DFT results

| Formula | Method | Remark | E_segr from a like site at 5.7 Å depth to this site (negative if exothermic) [eV] |
|---|---|---|---|
| Ag in place of one Al atom in the top plane of the Al-terminated NiAl(100) surface | r²SCAN+rVV10 on rescaled rev-vdW-DF2 geometries | the same calculation in rev-vdW-DF2 missed its lab check on pure metals | -1.80 |